Calculated properties

Crystal & Space group & System & Functional & Result \\
\hline
CdBeS$_{2}$ & I$\bar{4}$2d & - & r2SCAN+rVV10 & magnetic moment per atom 0.00 μB/atom \\
YRh$_{3}$Bi$_{2}$(0001) slab & P6/mmm & - & r2SCAN+rVV10 & E$_{surf}$ 0.60 J m-2 \\
Cd3SeS2 & I4/mmm & - & r2SCAN+rVV10 & ΔH$_{f}$ -0.71 eV atom⁻¹ \\
CdI & P$\bar{3}$m1 & bands: hse06, direction: fastest, kelvin: 300, field: 100, length: 50 & ensemble Monte Carlo (on r2SCAN's valleys corrected by HSE06) & mean electron velocity over the first 50 nm of travel (E = 100 kV/cm) 0.91 10⁷ cm/s; MC-simulated electron mobility μ$_{n}$ along the applied field 190 cm²/Vs \\
RbCu3Sc2Te5 & Cmcm & - & r²SCAN & volume per atom 26.0 Å³ per atom \\
Cs$_{2}$HgPdF$_{6}$ & Fm$\bar{3}$m & - & r²SCAN & magnetic moment per atom 0.00 μB/atom \\
Pt$_{2}$TiO$_{6}$ & Pmn2$_{1}$ & - & r2SCAN+U & volume per atom 10.7 Å³ per atom \\
KMoO$_{2}$ & R$\bar{3}$m & - & r2SCAN+U & shear modulus of elasticity 57 GPa; Young's modulus 146 GPa \\